Calculated properties

We ran HSE06 ΔSCF on an O atom (bonded to 3 Hf at 2.05 to 2.30 Å; 2.6 Å from the defect's centre; 1.7 Å into the amorphous HfO2 from the interface) at an O vacancy (charge +2; 1.1 Å into the amorphous HfO2 from the interface) in a stack of amorphous HfO2 film on amorphous InGa3Zn2O8 (remark: atoms' shifts narrowly missed their lab check; one small model of the interface; includes a wider rearrangement of the stack) and found that its O 1s chemical shift relative to the same atom in the absence of the defect is 0.68 eV. We ran GGA-PBEsol on C-substituted m-phase ZrO2 (P21/c) with an anion-site C fraction of 3.12% and a compensating O-vacancy fraction of 3.12% (no applied stress or strain, modeled with a Zr32C2O60 cell) (remark: not checked against measurements) and found that its ⟨ε∞⟩ is 5.58. When the reaction O-Ti(OiPr)3* → O-Ti(OH)(OiPr)2* + MeCH=CH2 (alkene elimination; following O-H* + Ti(OiPr)4 → O-Ti(OiPr)3* + iPrOH; the grafted Ti is bonded to one O and one OH of the surface) on hydroxylated anatase TiO2(001), with 4.7 terminal OH per nm² (1.28 nm² cell) is calculated with HSE06-D3(BJ)//r²SCAN+rVV10 (remark: not checked against measurements; the forward barrier counts from a state in which a bond has already changed), the activation energy from an intermediate is 2.03 eV and the reverse reaction barrier relative to the adsorbed product state is 1.18 eV. When Hf(NH)Cl2* → HfCl2* + NH* on Hf/N-terminated HfN(100) is calculated with harmonic transition-state theory on rev-vdW-DF2 (remark: this method missed its lab check on barriers), the log10 of the rate constant of the forward reaction in s⁻¹ at 200 °C is -8.0, the log10 of the rate constant of the forward reaction in s⁻¹ at 300 °C is -4.3, the log10 of the rate constant of the forward reaction in s⁻¹ at 400 °C is -1.7 and the log10(k_rev/s⁻¹) at 300 °C, per site at unit coverages is 7.7. When H_O in a-InSnO (In:Sn = 1:1) is calculated with r²SCAN (remark: a learned potential made the glass; not checked against measurements; leaves out levels buried in the valence band; some of its traps are shallow in r2SCAN, and may ionise in a larger cell), the scatter (standard deviation) over sites of the occupied Kohn-Sham defect level, q = -1 is 0.25 eV. We ran ωB97M-V/SMD//B3LYP-D4 on the aqueous cleavage of the Si-O bond of Si(OH)-O at a corner of the cube Si8O12, whose other corners bear H (a cluster model of SiO2) by water (helped by H3PO4) (3 additional explicit water molecules, 1 M etchant, associative mechanism) (remark: this method missed its lab check) and found that its G_rel of the reactant complex (RC) at 25 °C, with the infinitely separated reactants set to zero is 11.6 kJ/mol, its Gibbs free energy change for forming the intermediate adduct from the separated reactants at 25 °C is 89.8 kJ/mol, its G(TS2) − G(separated reactants) for Si–O bond breaking with H transfer at 25 °C is 96.0 kJ/mol and its Gibbs free energy change from the separated reactants to the product complex at 25 °C is 26.7 kJ/mol. We ran TASK on Se_N at an interfacial N dangling bond with Al2Ga back-bonds in Si3N4 on the polar faces of Al0.25Ga0.75N (in the Al0.25Ga0.75N, 1.0 Å away from interface 2 with Si3N4, nitrogen face (000-1)) (remark: one site in one model; the carrier is trapped on other atoms nearby; its depth differs with its charge; the same calculation in HSE06 missed its lab check) and found that its energy of the +2/+1 transition level relative to the valence-band edge of Al0.25Ga0.75N is 0.24 eV. We ran rev-vdW-DF2//r²SCAN+rVV10 on SiH3(NiPr2) on GaN(0001) with the top Ga atoms 75% OH- and 25% H2O-covered (associative (non-dissociative) adsorption at 0.95 nm⁻²) (remark: not checked against measurements; the slab has an unscreened polarization field; the surface is metastable, as it has a lower form) and found that its Ead (negative values indicate attraction to the surface) is -0.46 eV. We ran LDA on r²SCAN+rVV10 geometries on a polar Pca2_1 Hf0.5Zr0.5O2(001) slab between the (110) faces of two molybdenum electrodes shorted together (8 cation planes thick, ordered alloy, bcc Mo strained to fit the film, abrupt single-domain model, polarization counted from cubic fluorite, with 1/2 O removed and 1/2 N added for each outermost cation at its top interface, at the top electrode) (remark: the same calculation in r2SCAN+rVV10 missed its lab check; includes any change in the interface's bonding) and found that its change in electron barrier height on polarisation reversal (pointing away from the electrode minus towards it) is 0.01 eV. When thermal ALD of HfSi on Si-terminated HfSi(210) (axes b < c < a) from HfCp2Cl2, then SiH2Cl2 (doses: 10 Pa for 2 s then 100 Pa for 10 s, with 5 s purges) is calculated with a mean-field microkinetic model on rev-vdW-DF2 (worse than guessing on published processes) (remark: this model missed its lab check; the model has no sink for the precursor's carbon, so any that stays limits growth; no growth of HfSi, with solid SiC favoured; that may be false, as this functional puts deposition too far uphill), the net growth per cycle (GPC) of Hf at 400 °C is 0.00 atoms/nm² and the net growth per cycle (GPC) of Si at 400 °C is 0.00 atoms/nm². We ran r²SCAN on HSE06 geometries on a nearest-neighbor Ge_Al–Si_Al pair in corundum (Al2O3) (charge -1, spin 1/2, about C3 symmetry, nucleus: O with 3 Al at 1.80 to 1.87 Å and 1 Ge at 2.04 Å, 2.04 Å from the atom with the most spin, mean of 3 alike) (remark: this charge is never the stable one) and found that its ¹⁷O nuclear quadrupole coupling e²Qq/h is -2.23 MHz and its Voronoi spin population of the atom is 0.024 electrons. When a Zn atom (bonded to 5 O; to 4 O without the defect; 3.70 Å from the defect) at an O vacancy holding one H (charge -1; as H on metal; the missing O was bonded to 1 Ga and 2 Zn; nearest metals Zn at 1.6 Å, Ga at 1.7 Å, Zn at 2.1 Å, Zn at 3.2 Å and Ga at 3.3 Å) in amorphous In-Ga-Zn-O (In:Ga:Zn = 1:1:2) is calculated with HSE06 on r²SCAN geometries (remark: such values missed their lab check; a learned potential made the glass; it may ionize in a larger cell; metals trap two of the electrons, and in HSE06 such forms are almost never as stable as charge +1), the ⁶⁷Zn quadrupolar coupling constant C_Q is 9.6 MHz. We ran RPBE on r²SCAN+rVV10 geometries on a wurtzite Ga0.67Sc0.33N(0001) film sandwiched between Zr-terminated ZrN(111) electrodes under short-circuit conditions (film thickness 8 cation layers, ordered zigzag chains of the minor cation, B1-ZrN constrained to the film's in-plane lattice, one domain) (remark: not checked against measurements; an interface reacted; carriers spilled into the film in r2SCAN+rVV10, so barriers and fields reflect a pinned band edge, not the interface) and found that its normal component of the electric field within the film (negative if directed against the polarisation) is 6.9 MV/cm. When gaseous Sr(O2CH)2 (name: bis(formato)strontium) is calculated with binary-encounter-Bethe (BEB) theory on Hartree-Fock orbitals with an ωB97M-V threshold (remark: this method missed its lab check), the maximum total ionisation cross section by electron impact is 11.5 Å². When a Ga atom (bonded to 4 O; 3.56 Å from the defect) at interstitial H (charge -1; as H on metal; nearest metals Zn at 1.7 Å, Zn at 1.7 Å, Zn at 3.1 Å, Zn at 3.1 Å and Zn at 3.3 Å) in amorphous In-Ga-Zn-O (In:Ga:Zn = 1:3:6) is calculated with LAK on r²SCAN geometries (remark: such values missed their lab check; a learned potential made the glass; usually not the lowest form at this charge), the ⁷¹Ga quadrupolar coupling constant C_Q is 18.1 MHz. When a self-supporting film (orientation (0001), thickness 1.28 nm) of WC [P-6m2, #187] (9 atomic planes, W termination on each side, ordered O adsorption on the top surface at 6.8 atoms nm⁻²) is calculated with PBEsol on rescaled r²SCAN geometries, the DOS at EF per conductor atom is 0.181 states/(eV atom).